At the HSE level, CdSiPAs (Cc, No. 9) shows a calculated largest energy gap near the Fermi level of 1.834 eV and a calculated HOMO-LUMO gap of 1.834 eV. According to HSE, RuPb2 (P4/mmm, No. 123) has a calculated band gap of 0.00 eV. According to DD-r2SCANH, In4GaAlN6 (R3, No. 146) has a calculated largest energy gap near the Fermi level of 1.685 eV and a calculated HOMO-LUMO gap of 1.685 eV. At the HSEsol level, InSbO3 (R-3, No. 148) shows a calculated band gap of 4.12 eV. At the PBEsol+SOC level, Be_O in hexagonal perovskite barium nickelate (1 in 18) shows a net spin magnetisation per cell of 1.995 Bohr magnetons, a largest on-site spin moment of 0.362 Bohr magnetons and a magnitude of the largest atomic orbital magnetic moment of 0.023 Bohr magnetons. At the GGA-PBEsol level, W2MoN3(11-20) surface (P-6m2, No. 187) (8.5 Å film) shows an average nearest-neighbour interatomic distance of 2.103 Å, a distance between the top and bottom atomic planes of the slab of 7.008 Å and a shortest interatomic distance of 2.044 Å. According to r²SCAN, Pb3Sn2Se2Te3(100) surface (C2/m, No. 12) (12.7 Å film) has an electron affinity χ of 3.94 eV. At the LDA level, In_Ag (6-fold site) in BaAg2Bi2 (P-1, No. 2) (1 in 12) shows an electronic density of states near the Fermi level (within about 0.4 eV) of 0.278 states/eV per atom. At the HSE12 level, NbTi3O8 (C2/m, No. 12) shows an electronic density of states near the Fermi level (within about 0.4 eV) of 0.239 states/eV per atom. At the MACE-MPA-0 (machine-learned potential) level, ordered Ge0.5Sn0.25Si0.25O2 (P-1, No. 2) shows a shear modulus (VRH average) of 128.8 GPa, a Hill-averaged Young's modulus of 321.5 GPa, a highest zone-center phonon frequency of the computed cell of 800.7 cm^-1, an energy of mixing ΔE_mix (reference states: GeSiO4 and GeSnO4, both in space group P21/c) of 38.41 meV atom⁻¹, a Voigt-Reuss-Hill Poisson ratio ν_VRH of 0.249 and a polycrystalline longitudinal sound velocity of 8.109 km/s. According to GGA-PBEsol, Ni_Si (3-fold site) in LaPtSi2 (C2/c, No. 15) (1 in 16) has an electronic density of states near the Fermi level (within about 0.4 eV) of 0.426 states/eV per atom. According to HSE, the (001) surface of PtCuZn3 (C2/c) (4.3 Å film) has a work function of 4.49 eV.